Calculated properties

We ran r²SCAN+rVV10 on the removal of one surface atom as SiBr(g) on initially bare Si(100), with buckled dimers (p(2×2)), after adsorbing 3.4 HBr per nm² (1.18 nm² cell) (remark: not checked against measurements; an upper bound) and found that its removal energy (at the easiest site found, with any ligands taken from the surface) is 6.36 eV.